Simulation summary

Crystal; System; Theory; Remark; Result
a-SiO2 with free OH (reconstructed) + 5.5 HF nm⁻²; recoil ejection of HF from the surface, non-covalently held HF, kicked as one body along the outward normal with 1.144 eV, F depth 2.78 Å from the topmost atom, 1.45 nm² cell, 0 K, one trajectory; r2SCAN molecular dynamics; "may be off, as the trajectory didn't conserve energy well; a learned potential made the glass"; maximum atomic displacement in the slab as the HF clears the surface 0.60 Å
SiCl2* on Si-precovered Ni-terminated δ-Ni2Si(100) (cell axes ordered b < a < c, 13.4 Si per nm²); slab area 1.05 × 10⁻¹⁴ cm² per cell; rev-vdW-DF2; "the surface itself rearranges; the layer rearranges into a higher form than its reference, and a lower one may exist"; "sum of net atomic Bader charges over the adsorbate -0.25 e; ΔΦ (after minus before adsorption) 0.03 eV; highest adsorbate normal-mode frequency (harmonic approximation) 505 cm⁻¹"